DFT results

- Ga3NPAs (space group P3m1), -2.4% biaxial strain in the (11-20) plane: PET-OMat-S (machine-learned potential) volume 18 Å^3/atom
- RbKSn2O3 (space group R-3m): GGA-PBEsol frequency of the lowest Γ-point optical mode (negative values denote imaginary frequencies) -50.63 cm^-1
- Ag2Bi3 (space group P-3m1, trigonal): GGA-PBE crystallographic density Dx 9.959 g/cm3, ⟨dNN⟩ 3.043 Å, unit cell dimension a 4.990 Å, c 6.516 Å, mean first-shell distance at the Bi site 3.334 Å
- CdHg2Te3 (space group C2, monoclinic), biaxially strained by +1.2% in the (001) plane: DFT-LDA energy relative to the unstrained structure 1.227 meV per atom, direction-averaged in-plane stress σip (positive for tension) 0.558 GPa
- nickel monosilicide (space group Fm-3m, cubic): vdW-DF2 N(E) within ~0.2 eV of EF 0.614 states/eV per atom, mean carrier speed at the Fermi energy 7.707 10⁵ m/s, energy relative to the P213 phase 253.8 meV per atom
- HfNb4VN6 (space group P3m1): GGA-PBE (remark: doubtful: it includes the strain energy of another functional's geometry) E_form -1.1 eV/atom
- osmium monosilicide (space group P6_3/mmc, hexagonal), initially NiAs-type: GGA-PBE energy relative to the P213 phase 316.9 meV per atom
- AlIn2P3 (space group P3m1, trigonal), +2% (11-20) biaxial strain, out-of-plane dimension fixed: GFN1-xTB (tight binding) energy relative to the unstrained structure 9.237 meV per atom, direction-averaged in-plane stress σip (positive for tension) 2.889 GPa
- O6RuSnSr2 (space group P4/mmm, tetragonal), P = 5 GPa: HSE net spin moment 0.2 μB/atom
- ZnGeO2 (space group Cmc21): rev-vdW-DF2 unit cell dimension a 4.299 Å, unit cell dimension b 4.757 Å, c 9.316 Å, crystallographic density Dx 5.927 g/cm3, ⟨dNN⟩ 1.910 Å, minimum first-shell coordination distance d_min of Ge 1.858 Å
- Br2CdCsI (space group P4/mmm, tetragonal): r2SCAN+D3(BJ) harmonic average of the effective mass of holes over crystal directions 0.717 m0
- ordered Sc0.5Ga0.5N (space group P3m1, trigonal), at the lattice parameters of InGaN2: DFT-LDA frequency of the lowest Γ-point optical mode (negative values denote imaginary frequencies) 139.6 cm^-1